Simulation summary

the gas-phase dissociative ionization e⁻ + SiF3Br → SiF2Br + F⁺ + 2 e⁻ by r2SCAN-D4//ωB97X-D3(BJ) (remark: not checked against measurements) -> thermodynamic threshold (T = 0 K) 24.17 eV
gaseous TaCl4(NHtBu), name: (tert-butylamido)tetrachlorotantalum by ωB97X-D3(BJ) -> center-to-ligand d_min(Ta–Cl) 2.309 Å, longest Ta–Cl distance from the central atom to a ligand 2.337 Å, d(Ta–N) 1.907 Å, min ∠Cl-Ta-Cl 87 °, largest angle subtended at Ta by two Cl atoms 170 °, Cl-Ta-N bond angle (min.) 93 °
Si-face 4H-SiC(0001) with 1 ML of H in on-top sites, Cl atom (in Cl3Hf; bonded to Hf; Cl-Hf 2.29 Å; one of 2 alike) of the adsorbed product of the step Si-H* + HfCl4 → Si-HfCl3* + HCl, coverage 1.02 per nm² by HSE06 ΔSCF on r2SCAN+rVV10 geometries (remark: not checked against measurements; the product may have lower forms) -> Cl 2p3/2 core-electron binding energy shift (ΔCEBE) relative to Cl bound to Hf in an isolated HfCl4 molecule -1.60 eV
otherwise H-passivated Si(110) surface, reaction Si2H6(g) → SiH3* + SiH3* (dissociative adsorption) at two top atoms that surface each other across a trough (bare Si and bare Si), 1.25 nm² cell by r2SCAN+rVV10 -> Si-Si distance at the transition state (a bond that the reaction forms, shorter of two) 2.75 Å, Si-Si distance at the transition state (a bond that the reaction forms, longer of two) 2.96 Å, TS bond length of the Si–Si bond that is cleaved 2.44 Å, minimum possible magnitude of the imaginary frequency at the saddle point 271 cm⁻¹